{"formula": "triclinic C13H13ClCuN2O2", "sg": "#2", "xc": "r2SCAN+rVV10", "E_form [eV atom⁻¹]": -0.17}